DFT results

formula; space group; case; method; remark; formation energy [eV]
Al3PSb2; P3m1; neutral Al vacancy (site 2 of 6), 36-atom cell, from the pure elements; r²SCAN+rVV10; -; 3.96
tetragonal V3W3N4; No. 99; neutral N-site vacancy (site 3 of 4), 40-atom host supercell, chemical potentials taken from the elemental phases; MACE-MPA-0 (machine-learned potential); -; 0.55
monoclinic Sc4H11F; No. 8; neutral O interstitial defect, 32-atom host supercell, chemical potentials taken from the elemental phases; MACE-MPA-0 (machine-learned potential); -; -3.47
tetragonal Zr2NbPt9; No. 123; neutral Pt-site vacancy (site 3 of 4), 24-atom host supercell, chemical potentials taken from the elemental phases; DFT (PBEsol); -; 2.31
Y5ZrSb6; C2/m; neutral Sb vacancy (site 2 of 2), 36-atom cell, from the pure elements; r²SCAN+SOC; doubtful: it includes the strain energy of another functional's geometry; 3.65
cubic Na16Ba6N; No. 229; neutral native Ba interstitial, 46-atom host supercell, chemical potentials taken from the elemental phases; r2SCAN meta-GGA; doubtful: a label or description may not fit the structure that was computed; 0.96
trigonal Ti5NbCN5; No. 156; neutral antisite C on the N sublattice (site 5 of 5), 48-atom host supercell, chemical potentials taken from the elemental phases; MACE-MPA-0 (machine-learned potential); -; 1.49
orthorhombic Si5Ge3Sn2; No. 44; neutral Si-site vacancy (site 1 of 5), 30-atom host supercell, chemical potentials taken from the elemental phases; rMS-RPBEl; doubtful: it includes the strain energy of another functional's geometry; 1.64